F6 K2 Si1 (Fm-3m, no. 225), biaxially strained by +0.5% in the (111) plane / PET-MAD-S 1.6+D3(BJ) (machine-learned potential) / energy relative to the unstrained cell: 0.079 meV/atom / mean in-plane stress, positive in tension: 0.220 GPa
Ge1 O4 Si1 (P2₁, no. 4), +1.5% equibiaxial strain in (001), other strain components zero / PBE (remark: doubtful) / hole mass (harmonic mean over directions): 2.507 m_e
N1 Ti2 (P4₂/mnm, no. 136), at the lattice parameters of Zr₂N / PBE / density of states within about 0.2 eV of the Fermi level: 0.655 states/eV per atom
S2 Zr1 (Fm-3m, no. 225) / LDA (remark: doubtful) / density of states within about 0.2 eV of the Fermi level: 0.267 states/eV per atom
1T-TiSe₂ (P-3m1, no. 164) / r²SCAN+D3(BJ) / lattice constant a: 3.535 Å / lattice constant c: 6.035 Å / density: 5.233 g/cm³ / mean distance to the nearest neighbour: 2.546 Å / shortest distance from Ti to its first shell of neighbours: 2.546 Å / longest distance from Ti to its first shell of neighbours: 2.546 Å [experimental value: a = 3.54, c = 5.99 Å (CdI2 type (C6)), density = 5.26 g/cm³ (hexagonal)]
Ga3 N2 P1 (P3m1, no. 156), +2.4% equibiaxial strain in (0001), other strain components zero / PBEsol / density of states within about 0.4 eV of the Fermi level: 0.051 states/eV per atom / energy relative to the unstrained cell: 13.19 meV/atom / mean in-plane stress, positive in tension: 6.545 GPa
LuAgV4O12 (P-1), +1% biaxial strain in the (001) plane / PBEsol / longest distance from O to its first shell of neighbours: 2.036 Å / strain normal to the (001) plane: -0.735 %
Co10 Eu1 Si2 (P4/nmm, no. 129) / PBE+U / volume: 12.3 Å³ per atom
Ag1 In1 (C2/m, no. 12), biaxially strained by -2.4% in the (001) plane / LDA / density of states within about 0.2 eV of the Fermi level: 0.303 states/eV per atom / mean Fermi velocity: 12.33 10⁵ m/s
As3 Ga1 In3 Sb1 (Pmm2, no. 25) / MACE-MPA-0 (machine-learned potential) / formation energy: -0.21 eV per atom
N2 Si1 Sr1 (P4/nmm, no. 129) / PET-MAD-S 1.6 (machine-learned potential) / formation energy: -1.11 eV per atom
K1 P1 Zn1 (P6₃/mmc, no. 194) / PET-OMat-S+D3(BJ) (machine-learned potential) (remark: without LO-TO splitting) / highest zone-center phonon frequency: 326 cm⁻¹